Calculated properties

r2SCAN0 run on Te2Se in R3m finished: computed minimum direct band gap = 1.569 eV
HSE06 run on Na2TaBiO6 (sodium tantalum bismuth oxide) in R3, biaxial ε_∥ = +0.8%, (0001) plane finished: computed minimum direct band gap = 2.986 eV